TiHfSi2 in Pmmm was studied in SCAN, where its density of states within about 0.2 eV of the Fermi level equals 0.466 states/eV per atom and its mean Fermi velocity equals 4.954 10⁵ m/s.
A sheet of ZrSeTe (+1% uniaxial strain in its plane, at right angles to a shortest lattice vector) was studied in r2SCAN, where its density of states within about 0.2 eV of the Fermi level equals 0.178 states/eV per atom.